With DFT-HSE06, we obtain for BaAcCrO4 (space group I4mm) a calculated smallest valence-to-conduction band separation at the same k-point of 3.88 eV and a calculated band gap with SOC of 3.90 eV.
With DFT-r2SCAN, we obtain for Ti6MoCo (space group I4/mmm) a minimum titanium–cobalt bond distance d_min of 2.64 Å, a minimum titanium–molybdenum bond distance d_min of 2.64 Å and a nearest-neighbour Ti–Ti distance of 2.88 Å.